Computed values

- monoclinic Cs₄H₂BrCl (P2/m, No. 10): hybrid DFT (HSE06) calculated least direct gap 4.12 eV, calculated band gap with spin-orbit coupling 4.07 eV